| Compound | Space group | Case | Method | CQ(¹¹⁵In) [MHz] | Voronoi spin population of the atom [electrons] |
|---|---|---|---|---|---|
| bixbyite In2O3 | Ia-3 | N on O's site next to N on O's site, charge +1, spin 1/2, about C2 symmetry, nucleus: In with 4 O at 2.12 to 2.16 Å and 2 N at 2.22 Å, 2.22 Å from the atom with the most spin | PBEsol on HSE06 geometries | -104 | 0.028 |
| InGaZnO4 | P2/m | vacancy of In next to a vacancy of O, Ga and Zn ordered in rows, charge 0, spin 1/2, on the In site with 6 O at a mean 2.19 Å and the O site with 3 In and 1 Zn at a mean 2.12 Å, about Cs symmetry, nucleus: In with 6 O at 2.12 to 2.28 Å, 3.99 Å from the atom with the most spin, mean of 2 alike | DD-PBE0 on HSE06 geometries | -137 | 0.000 |